Simulation summary

At the DFT (r2SCAN) level, triclinic Fr2Ag3Au3S4 (P-1) (remark: doubtful: the cell and its end members may not have kept one structure) shows an alloy formation enthalpy from the P-3m1 parent compounds FrAg3S2 and FrAu3S2 of -11.74 meV/atom.